## AlCl3 adsorbate on a bare m-HfO2(001) slab, adsorbed without dissociation, 0.95/nm²
rev-vdW-DF2//r2SCAN+rVV10 results
remark: not checked against measurements; the surface is metastable, as it has a lower form; at best metastable, as a reacted form is lower in r2SCAN+rVV10
adsorption energy (against half a free Al2Cl6 molecule): -2.44 eV

## single H2S molecule on freestanding graphene with a pore formed by removing one six-carbon ring and substituting O for the 6 edge atoms
rev-vdW-DF2 on r2SCAN+rVV10 geometries results
remark: r2SCAN+rVV10 missed its lab check on the few such cases measured
adsorption energy (in its physisorption well, negative if bound): -0.246 eV

## AlMe2Cl adsorbed on α-cristobalite SiO2(101) with 4.9 single silanols per nm², adsorbed without dissociation, 0.61/nm²
HSE06-D3//r2SCAN+rVV10 results
remark: the same calculation in r2SCAN+rVV10 missed its lab check
adsorption energy (against half a free [AlMe2Cl]2 molecule): -0.76 eV

## AlMe3 adsorbed on GaN(0001), with three F for every four top Ga atoms, adsorbed without dissociation, 0.95/nm²
rev-vdW-DF2//r2SCAN+rVV10 results
remark: not checked against measurements; the slab has an unscreened polarization field; at best metastable, as a reacted form is lower in r2SCAN+rVV10; a bond of the surface opens
adsorption energy (against half a free Al2Me6 molecule): -2.52 eV

## one H2 molecule on free-standing monolayer h-BN with a triangular nine-atom hole (six B and three N) whose 9 rim atoms each carry one H
r2SCAN+rVV10 results
remark: r2SCAN+rVV10 missed its lab check on the few such cases measured
adsorption energy (in its physisorption well, negative if bound): -0.073 eV

## AlMe3 adsorbed on AlN(0001), with NH2 on three in four of the top Al atoms and NH3 on the rest, adsorbed without dissociation, 1.00/nm²
rev-vdW-DF2//r2SCAN+rVV10 results
remark: not checked against measurements; the slab has an unscreened polarization field
adsorption energy (against half a free Al2Me6 molecule): -0.50 eV

## Al(CH3)3 on Cl-capped Si(111) (one Cl per top Si), adsorbed without dissociation, 0.87/nm²
rev-vdW-DF2//r2SCAN+rVV10 results
remark: not checked against measurements; at best metastable, as a reacted form is lower in r2SCAN+rVV10
adsorption energy (against half a free Al2Me6 molecule): 0.10 eV

## AlMe2Cl adsorbed on bare Ge(100), with buckled dimers (p(2×2)), adsorbed without dissociation, 0.78/nm²
r2SCAN+rVV10 results
remark: this method missed its lab check; at best metastable, as a reacted form is lower in r2SCAN+rVV10
adsorption energy (against half a free [AlMe2Cl]2 molecule): -0.81 eV

## AlMe2Cl adsorbed on hydroxylated monoclinic ZrO2(-111), with 2.3 terminal OH, 2.3 bridging OH and 2.3 H2O per nm², coverage 0.75 per nm², intact
RPBE-D3//r2SCAN+rVV10 results
remark: not checked against measurements; a bond of the surface opens
adsorption energy (against half a free [AlMe2Cl]2 molecule): -1.26 eV